* P(NCO)₂ + NCO dissociation channel of the isolated P(NCO)₃ molecule: CCSD(T)//ωB97X-D3(BJ) (remark: not checked against measurements) bond dissociation energy at 0 K 3.68 eV
* the gas-phase dissociation CoCp(CO)(SMe2) → CoCp(SMe2) + CO: r2SCAN-D4//ωB97X-D3(BJ) (remark: not checked against measurements; a ground state's spin is unsure) bond dissociation energy at 0 K 2.00 eV
* the gas-phase dissociation BMe2(CH2Ph) → BMe(CH2Ph) + CH3: ωB97M-V//ωB97X-D3(BJ) (remark: not checked against measurements) bond dissociation energy at 0 K 4.52 eV
* the gas-phase dissociation Ga(NH2)(NHtBu)2 → Ga(NHtBu)2 + NH2: ωB97M-V//ωB97X-D3(BJ) (remark: not checked against measurements) bond dissociation energy at 0 K 3.79 eV
* gas-phase dissociation LaCl3(NMe3) → LaCl2(NMe3) + Cl: B2GP-PLYP-D3(BJ)//ωB97X-D3(BJ) (remark: not checked against measurements) bond dissociation energy at 0 K 5.70 eV
* gas-phase dissociation Pt(OH)(dmap) → Pt(OH) + dmap, dmap: 1-dimethylamino-2-propoxo: r2SCAN-D4//ωB97X-D3(BJ) (remark: not checked against measurements) bond dissociation energy at 0 K 3.96 eV
* gas-phase dissociation InBr3(NHMe2) → InBr3 + HNMe2: CCSD(T)//ωB97X-D3(BJ) (remark: not checked against measurements) bond dissociation energy at 0 K 1.50 eV
* gas-phase dissociation WO2(OtBu)2 → WO2(OtBu) + OtBu: PBE0-D3(BJ)//ωB97X-D3(BJ) (remark: not checked against measurements) bond dissociation energy at 0 K 4.72 eV
* the gas-phase dissociation WCl5(NiPr2) → WCl5 + NiPr2: PBE0-D3(BJ)//ωB97X-D3(BJ) (remark: not checked against measurements) bond dissociation energy at 0 K 1.83 eV
* gas-phase dissociation Fe(C4H6)(CO) → Fe(CO) + 1,3-C4H6, ligand: butadiene: CCSD(T)//ωB97X-D3(BJ) (remark: not checked against measurements; some of this molecule's thresholds have a large triples correction; a ground state's spin is unsure) bond dissociation energy at 0 K 2.62 eV
* gas-phase dissociation GeMe3(NHMe) → GeMe3 + NHMe: CCSD(T)//ωB97X-D3(BJ) (remark: not checked against measurements) bond dissociation energy at 0 K 3.58 eV
* gas-phase dissociation TaEtCl4 → TaCl4 + C2H5: CCSD(T)//ωB97X-D3(BJ) (remark: not checked against measurements) bond dissociation energy at 0 K 2.26 eV
* vapor-phase elimination of atomic Cl from ScCl₂(NiPr₂) to give ScCl(NiPr₂): r2SCAN-D4//ωB97X-D3(BJ) (remark: not checked against measurements) bond dissociation energy at 0 K 5.37 eV
* gas-phase dissociation PH(NEtMe)2 → P(NEtMe)2 + H: B2GP-PLYP-D3(BJ)//ωB97X-D3(BJ) (remark: not checked against measurements) bond dissociation energy at 0 K 3.15 eV
* gas-phase dissociation YCp2(SiH3) → YCp2 + SiH3: r2SCAN-D4//ωB97X-D3(BJ) (remark: not checked against measurements) bond dissociation energy at 0 K 2.64 eV
* gas-phase dissociation Si(tBu)Cl₃ → SiCl₃ + tBu: CCSD(T)//ωB97X-D3(BJ) (remark: not checked against measurements) bond dissociation energy at 0 K 3.76 eV